Computed values

Crystal & Symmetry & Case & Functional & Electronic density of states at the Fermi energy, N(E$_{F}$) [states/(eV atom)] \\
\hline
CoSi$_{2}$ & Fm$\bar{3}$m, no. 225 & freestanding (110) thin film (t = 3.01 nm), 16 atomic layers & r²SCAN & 0.370 \\